Calculated properties

GGA-PBEsol run on GeSi3 (P-4m2) finished: softest optical mode frequency at q = 0 (negative if unstable) = 114.8 cm⁻¹
PET-OMAD-S (machine-learned potential) run on Al2NP (P3m1) finished: softest optical mode frequency at q = 0 (negative if unstable) = 144.4 cm⁻¹
GGA-PBEsol run on GeSe, sheet, +0.75% biaxial strain in its plane finished: softest optical mode frequency at q = 0 (negative if unstable) = 71.34 cm⁻¹
MACE-MPA-0 (machine-learned potential) run on La₄Fe₃O₁₀ (#139) finished: softest optical mode frequency at q = 0 (negative if unstable) = -87.44 cm⁻¹
GGA-PBE run on WMoO₆ (#99) finished: softest optical mode frequency at q = 0 (negative if unstable) = -171.0 cm⁻¹
PET-OMAD-S (machine-learned potential) run on MgBi (#187), (0001) in-plane biaxial strain of -2% finished: softest optical mode frequency at q = 0 (negative if unstable) = 117.3 cm⁻¹
GFN1-xTB (tight binding) run on B3 aluminium arsenide, (001) in-plane biaxial strain of -1% finished: softest optical mode frequency at q = 0 (negative if unstable) = 342.0 cm⁻¹
SevenNet-l3i5 (machine-learned potential) run on W₃Ti₄MoSi₈ (#6) finished: softest optical mode frequency at q = 0 (negative if unstable) = 80.62 cm⁻¹